{"compound": "FeAu₂Ni₄", "space_group": "R3̄m, no. 166", "method": "GGA-PBEsol", "total magnetic moment per atom [μ_B/atom]": 0.75}
{"compound": "InGa3Al2As6", "space_group": "P3m1", "system": "+0.5% biaxial strain in the (11-20) plane", "method": "GGA-PBEsol", "atomic volume [Å^3/atom]": 23.8}
{"compound": "Sn3Si2GeO12", "space_group": "P2", "method": "r²SCAN", "lowest zone-centre optic mode frequency (negative when imaginary) [cm⁻¹]": 59.64}
{"compound": "Re₃S₄Se₂", "system": "ultrathin sheet", "method": "GGA-PBEsol", "DOS near EF (about ±0.2 eV) [states/eV per atom]": 0.410}
{"compound": "VCoSi", "space_group": "F4̄3m, no. 216", "system": "ε_[001] = +1%, uniaxial", "method": "AM05", "E(ε) − E(0) [meV per atom]": 1.075, "stress along the uniaxial loading direction (positive for tension) [GPa]": 2.679}
{"compound": "ordered MgS₀.₅Se₀.₅", "space_group": "P4̄m2, no. 115", "system": "ε_[001] = +0.8%, uniaxial", "method": "PBE0", "computed E_gap [eV]": 4.50}
{"compound": "RhCo", "space_group": "Pm3̄m, no. 221", "method": "PW91", "remark": "not the ground state; doubtful: it includes the strain energy of another functional's geometry", "relative energy vs. the Cmmm polymorph [meV per atom]": -36.88}
{"compound": "Hg₂Zn₅S₆Te", "space_group": "R3m, no. 160", "system": "-2% isotropic strain within the (0001) plane", "method": "GGA-PBEsol", "cell parameter a [Å]": 3.868, "unit-cell parameter c [Å]": 69.66, "calculated density [g/cm^3]": 5.783, "nearest-neighbor distance averaged over all atoms [Å]": 2.364, "shortest Zn nearest-neighbour distance [Å]": 2.275, "longest center-to-vertex distance in the Zn coordination polyhedron [Å]": 2.617}